[PBEsol] ordered Ge0.2Si0.8 (space group R3m), neutral native silicon interstitial (Si_i), 40-atom simulation cell, Si-rich chemical potentials (remark: doubtful): defect formation enthalpy ΔHf = 3.11 eV
[PBE] Si2N2O (disilicon dinitride oxide) (space group Cmc21), neutral nitrogen vacancy (V_N), 30-site supercell, all Δμ = 0 relative to the elemental phases (remark: doubtful: it includes the strain energy of another functional's geometry): defect formation enthalpy ΔHf = 5.32 eV
[PBEsol] IrCo3 (space group P-6m2), neutral Co-on-Ir antisite, 36-atom cell, Co-rich: defect formation enthalpy ΔHf = -0.16 eV
[r2SCAN+D3(BJ)] NbW3Se8 (space group Pmm2), neutral Se vacancy (site 1 of 4), 24-atom cell, from the pure elements: defect formation enthalpy ΔHf = 3.55 eV
[PBE] 6H-silicon carbide, neutral carbon vacancy (V_C) (site 2 of 3), 48-atom simulation cell, Si-rich chemical potentials: defect formation enthalpy ΔHf = 3.53 eV
[PET-MAD-S 1.6+D3(BJ) (machine-learned potential)] TeSe2 (space group P43212), neutral antisite selenium on the tellurium sublattice (Se_Te), 24-atom simulation cell, Se-rich chemical potentials: defect formation enthalpy ΔHf = 0.89 eV
[MACE-MPA-0 (machine-learned potential)] HfTiZr2O8 (space group I-42m), neutral oxygen vacancy (V_O) (3-fold site), 24-site supercell, all Δμ = 0 relative to the elemental phases: defect formation enthalpy ΔHf = 5.27 eV
[PET-MAD-S 1.6 (machine-learned potential)] WMo2ReSe8 (space group Pmm2), neutral selenium vacancy (V_Se) (next to 1 Mo and 2 W), 24-site supercell, all Δμ = 0 relative to the elemental phases (remark: doubtful: it includes the strain energy of another functional's geometry): defect formation enthalpy ΔHf = 2.93 eV